Computed values

hexagonal ScCu3Al2 in P6_3/mmc was studied in DFT (r2SCAN), where its enthalpy of formation equals -0.37 eV/atom.
trigonal TaInAsSe in P3m1 was studied in r2SCAN+rVV10, where its enthalpy of formation equals -0.42 eV/atom.